Calculated properties

Hf5ZrS3 (R3) by MACE-MPA-0 (machine-learned potential) -> isotropic shear modulus μ (Hill approximation) 67.65 GPa, E_Hill 174.5 GPa, second-order elastic constant C11 242.8 GPa, second-order elastic constant C12 99.47 GPa, second-order elastic constant C13 87.13 GPa, second-order elastic constant C33 213.5 GPa
CrRu₅ (P-62m) by PET-OMat-S (machine-learned potential) -> isotropic shear modulus μ (Hill approximation) 155.3 GPa, E_Hill 391.7 GPa, second-order elastic constant C11 469.9 GPa, second-order elastic constant C12 170.5 GPa, second-order elastic constant C13 160.5 GPa, second-order elastic constant C33 536.7 GPa
chalcopyrite AgTlTe₂ by PET-OMat-S (machine-learned potential) -> isotropic shear modulus μ (Hill approximation) 11.89 GPa, E_Hill 31.79 GPa, second-order elastic constant C11 40.71 GPa, second-order elastic constant C12 27.73 GPa, second-order elastic constant C13 28.36 GPa, second-order elastic constant C33 42.93 GPa
CaPbTe2 (P4/mmm) by PET-MAD-S 1.6 (machine-learned potential) -> isotropic shear modulus μ (Hill approximation) 23.09 GPa, E_Hill 58.21 GPa, second-order elastic constant C11 72.06 GPa, second-order elastic constant C12 40.29 GPa, second-order elastic constant C13 11.15 GPa, second-order elastic constant C33 95.79 GPa
Sc3Pd2Hg (P4/mmm) by PET-OMat-S (machine-learned potential) -> isotropic shear modulus μ (Hill approximation) 28.16 GPa, E_Hill 76.89 GPa, second-order elastic constant C11 125.9 GPa, second-order elastic constant C12 79.95 GPa, second-order elastic constant C13 86.27 GPa, second-order elastic constant C33 103.9 GPa
BiInF6 (R-3) by PET-MAD-S 1.6 (machine-learned potential) -> isotropic shear modulus μ (Hill approximation) 13.84 GPa, E_Hill 32.52 GPa, second-order elastic constant C11 26.27 GPa, second-order elastic constant C12 0.38 GPa, second-order elastic constant C13 19.06 GPa, second-order elastic constant C33 59.08 GPa
Fe₆Mn₅Ni (Immm) by MACE-MPA-0 (machine-learned potential) -> isotropic shear modulus μ (Hill approximation) 89.47 GPa, E_Hill 214.6 GPa, Voigt-Reuss-Hill Poisson ratio ν_VRH 0.199, isotropic aggregate VP 5.325 km s⁻¹, vt (polycrystal) 3.264 km s⁻¹, θD from the mean sound velocity 482.1 K
TiPt₄Cu (F-43m) by MACE-MPA-0 (machine-learned potential) -> isotropic shear modulus μ (Hill approximation) 73.22 GPa, E_Hill 196.2 GPa, second-order elastic constant C11 268.1 GPa, second-order elastic constant C12 172.0 GPa, second-order elastic constant C44 97.15 GPa, Voigt-Reuss-Hill Poisson ratio ν_VRH 0.340
KBiZr2O6 (R3) by MACE-MPA-0 (machine-learned potential) -> isotropic shear modulus μ (Hill approximation) 55.43 GPa, E_Hill 139.2 GPa, second-order elastic constant C11 191.2 GPa, second-order elastic constant C12 74.77 GPa, second-order elastic constant C13 44.16 GPa, second-order elastic constant C33 155.0 GPa
Pb₂MgSbBi (Cmc2₁) by GAM (remark: doubtful: it relaxed to a cell whose proportions differ from the given one's by over 8%) -> isotropic shear modulus μ (Hill approximation) 9.58 GPa, E_Hill 24.58 GPa, Voigt-Reuss-Hill Poisson ratio ν_VRH 0.283, isotropic aggregate VP 2.017 km s⁻¹, vt (polycrystal) 1.110 km s⁻¹, θD from the mean sound velocity 115.0 K
W₂Ir₃Co₃ (Pm) by PET-OMat-S (machine-learned potential) -> isotropic shear modulus μ (Hill approximation) 154.6 GPa, E_Hill 395.1 GPa, Voigt-Reuss-Hill Poisson ratio ν_VRH 0.278, isotropic aggregate VP 5.362 km s⁻¹, vt (polycrystal) 2.974 km s⁻¹, θD from the mean sound velocity 416.1 K
CrHf2NbN4 (I-4m2) by PET-OMat-S (machine-learned potential) -> isotropic shear modulus μ (Hill approximation) 103.7 GPa, E_Hill 272.9 GPa, second-order elastic constant C11 476.7 GPa, second-order elastic constant C12 138.6 GPa, second-order elastic constant C13 118.4 GPa, second-order elastic constant C33 513.0 GPa
Co₃PtCu₃ (R3m) by SevenNet-l3i5 (machine-learned potential) -> isotropic shear modulus μ (Hill approximation) 68.79 GPa, E_Hill 186.0 GPa, second-order elastic constant C11 346.5 GPa, second-order elastic constant C12 180.6 GPa, second-order elastic constant C13 121.0 GPa, second-order elastic constant C33 355.1 GPa
FeRh₂Al (P4/mmm) by PET-OMat-S (machine-learned potential) -> isotropic shear modulus μ (Hill approximation) 84.86 GPa, E_Hill 220.8 GPa, second-order elastic constant C11 260.9 GPa, second-order elastic constant C12 137.1 GPa, second-order elastic constant C13 152.2 GPa, second-order elastic constant C33 258.9 GPa
SrGaBO₄ (Pnma) by MACE-MPA-0 (machine-learned potential) -> isotropic shear modulus μ (Hill approximation) 51.63 GPa, E_Hill 134.1 GPa, Voigt-Reuss-Hill Poisson ratio ν_VRH 0.299, isotropic aggregate VP 6.277 km s⁻¹, vt (polycrystal) 3.362 km s⁻¹, θD from the mean sound velocity 487.5 K
CdPbBiSb (I2₁2₁2₁) by PET-OMat-S (machine-learned potential) -> isotropic shear modulus μ (Hill approximation) 11.08 GPa, E_Hill 29.64 GPa, Voigt-Reuss-Hill Poisson ratio ν_VRH 0.337, isotropic aggregate VP 2.573 km s⁻¹, vt (polycrystal) 1.276 km s⁻¹, θD from the mean sound velocity 125.0 K
MgPb₃Sn₂Se₆ (P3m1) by r²SCAN -> isotropic shear modulus μ (Hill approximation) 29.12 GPa, E_Hill 74.13 GPa, second-order elastic constant C11 87.15 GPa, second-order elastic constant C12 33.94 GPa, second-order elastic constant C13 40.61 GPa
Ta₅Ni (Cmmm) by PET-OMat-S (machine-learned potential) -> isotropic shear modulus μ (Hill approximation) 56.55 GPa, E_Hill 154.7 GPa, energy relative to the P4/mmm phase 9.81 meV/atom, Voigt-Reuss-Hill Poisson ratio ν_VRH 0.367, isotropic aggregate VP 4.152 km s⁻¹, vt (polycrystal) 1.901 km s⁻¹
TiAl4 (I4/m) by PET-MAD-S 1.6 (machine-learned potential) -> isotropic shear modulus μ (Hill approximation) 45.60 GPa, E_Hill 116.2 GPa, second-order elastic constant C11 120.3 GPa, second-order elastic constant C12 59.60 GPa, second-order elastic constant C13 73.49 GPa, second-order elastic constant C33 115.9 GPa
TiWAlC (P-3m1) by PET-OMat-S (machine-learned potential) -> isotropic shear modulus μ (Hill approximation) 108.9 GPa, E_Hill 266.0 GPa, second-order elastic constant C11 286.6 GPa, second-order elastic constant C12 70.36 GPa, second-order elastic constant C13 102.7 GPa, second-order elastic constant C33 311.5 GPa
CdInAsTe (R3m) by SevenNet-0+D3(BJ) (machine-learned potential) -> isotropic shear modulus μ (Hill approximation) 11.33 GPa, E_Hill 31.20 GPa, second-order elastic constant C11 56.41 GPa, second-order elastic constant C12 32.57 GPa, second-order elastic constant C13 33.47 GPa, second-order elastic constant C33 68.75 GPa
Pd₅Sn (C2/m) by MACE-MPA-0 (machine-learned potential) -> isotropic shear modulus μ (Hill approximation) 40.15 GPa, E_Hill 110.7 GPa, Voigt-Reuss-Hill Poisson ratio ν_VRH 0.378, isotropic aggregate VP 4.282 km s⁻¹, vt (polycrystal) 1.895 km s⁻¹, θD from the mean sound velocity 252.1 K
SnMn₂F₆ (P-31m) by MACE-MPA-0 (machine-learned potential) -> isotropic shear modulus μ (Hill approximation) 21.94 GPa, E_Hill 59.03 GPa, second-order elastic constant C11 101.7 GPa, second-order elastic constant C12 59.63 GPa, second-order elastic constant C13 47.21 GPa, second-order elastic constant C33 74.05 GPa
PdNi₇Si₈ (Cm) by MACE-MPA-0 (machine-learned potential) -> isotropic shear modulus μ (Hill approximation) 69.64 GPa, E_Hill 182.6 GPa, Voigt-Reuss-Hill Poisson ratio ν_VRH 0.311, isotropic aggregate VP 6.406 km s⁻¹, vt (polycrystal) 3.354 km s⁻¹, θD from the mean sound velocity 482.1 K
Hf6CuTe2 (P-62m) by PET-MAD-S 1.6 (machine-learned potential) -> isotropic shear modulus μ (Hill approximation) 67.82 GPa, E_Hill 171.9 GPa, second-order elastic constant C11 217.1 GPa, second-order elastic constant C12 78.34 GPa, second-order elastic constant C13 84.47 GPa, second-order elastic constant C33 183.8 GPa
Co₂Pt₃ (C2/m) by MACE-MPA-0 (machine-learned potential) -> isotropic shear modulus μ (Hill approximation) 96.55 GPa, E_Hill 256.1 GPa, Voigt-Reuss-Hill Poisson ratio ν_VRH 0.326, isotropic aggregate VP 4.744 km s⁻¹, vt (polycrystal) 2.409 km s⁻¹, θD from the mean sound velocity 333.2 K
FeNi₃Ag (Cmcm) by PET-OMat-S (machine-learned potential) -> isotropic shear modulus μ (Hill approximation) 65.16 GPa, E_Hill 170.5 GPa, Voigt-Reuss-Hill Poisson ratio ν_VRH 0.308, isotropic aggregate VP 5.069 km s⁻¹, vt (polycrystal) 2.668 km s⁻¹, θD from the mean sound velocity 384.5 K
Mo₇Ni (P2/m) by MACE-MPA-0 (machine-learned potential) -> isotropic shear modulus μ (Hill approximation) 91.20 GPa, E_Hill 246.5 GPa, Voigt-Reuss-Hill Poisson ratio ν_VRH 0.352, isotropic aggregate VP 6.308 km s⁻¹, vt (polycrystal) 3.018 km s⁻¹, θD from the mean sound velocity 408.4 K
Ag3AuSb4Te4 (P-1), P-1 order with 50% unlike pairs by PET-OMat-S (machine-learned potential) -> isotropic shear modulus μ (Hill approximation) 13.23 GPa, E_Hill 34.18 GPa, largest normal-mode wavenumber at the simulation cell's Brillouin-zone center 166.6 cm^-1, ΔE vs. Cm order 0.181 meV/atom, Voigt-Reuss-Hill Poisson ratio ν_VRH 0.292, isotropic aggregate VP 2.505 km s⁻¹
K2GeBr6 (I4/m), on the lattice of K2GeCl6 by r²SCAN -> isotropic shear modulus μ (Hill approximation) 5.96 GPa, E_Hill 17.08 GPa, second-order elastic constant C11 64.39 GPa, second-order elastic constant C12 18.51 GPa, second-order elastic constant C13 44.15 GPa
InSbS₂ (P4/mmm) by r²SCAN (remark: doubtful: the k-mesh, or the interpolation on it, may be too coarse) -> isotropic shear modulus μ (Hill approximation) 18.63 GPa, E_Hill 50.89 GPa, second-order elastic constant C11 77.43 GPa, second-order elastic constant C13 49.17 GPa, second-order elastic constant C33 128.9 GPa
ordered Mg₀.₅Zn₀.₅S₀.₂₅Se₀.₅Te₀.₂₅ (Amm2) by MACE-MPA-0 (machine-learned potential) -> isotropic shear modulus μ (Hill approximation) 18.12 GPa, E_Hill 48.01 GPa, Voigt-Reuss-Hill Poisson ratio ν_VRH 0.325, isotropic aggregate VP 4.199 km s⁻¹, vt (polycrystal) 2.140 km s⁻¹, θD from the mean sound velocity 240.8 K